r2SCAN meta-GGA gives Mo<sub>4</sub>TcSiB<sub>2</sub> (I4/mcm, no. 140) a formation energy from the elements of -0.40 eV atom⁻¹.
r2SCAN meta-GGA gives Th2OsGe2 (C2/m) a formation energy from the elements of -0.69 eV atom⁻¹.
r²SCAN+rVV10 predicts that LiTl<sub>2</sub>VO<sub>4</sub> (Cmc2<sub>1</sub>, no. 36) has a formation energy from the elements of -1.95 eV atom⁻¹.
r2SCAN meta-GGA predicts that hexagonal barium dihydride has a formation energy from the elements of -0.62 eV atom⁻¹. Experimentally, BaH2 (distorted PbCl2 type, Pnma) has a formation enthalpy of -40.9 kcal/mol, or -0.591 eV/atom.